Calculated properties

When the band of the bend of OH bonded to B (mixed with the B-O stretch of OH bonded to B; one mode per cell) at the reacting site after the step B-O-H* + Hf(NMe2)4 → B-O-Hf(NMe2)3* + HNMe2 (earlier: BCl3 binds at O-H and loses Cl as HCl, then H2O replaces the grafted group's Cl with OH, releasing HCl (twice)) on (101) surface of α-cristobalite SiO2 with 4.9 Q³ silanols/nm² (cell area 1.6 nm²) is calculated with rev-vdW-DF2 (remark: such values missed their lab check in r2SCAN+rVV10; the product may have lower forms), the harmonic frequency ω is 1029 cm-1.